[r²SCAN] In_Hf point defect close to the interface of amorphous HfO2 on amorphous InGaZn4O7, 0.6 Å into the amorphous HfO2 from interface 2, at a site bonded to 7 O (remark: one site in one model; a metastable level in HSE06; not converged with the cell's size; the same calculation in HSE06 missed its lab check): 0/-1 CTL referenced to the VBM of amorphous InGaZn4O7 = 0.27 eV